Simulation summary

With GGA-PBEsol, we obtain for a Mg$_{i}$ center in cubic boron nitride (charge-neutral) (remark: from a small supercell, whose images affect the defect strongly) a smallest eigenvalue of the on-site force-constant matrix of Mg of 28.7 eV/Å², a middle eigenvalue of the on-site force-constant matrix of Mg of 29.2 eV/Å² and a maximum principal value of the onsite force-constant tensor Φ$_{ii}$ of the magnesium atom of 60.7 eV/Å².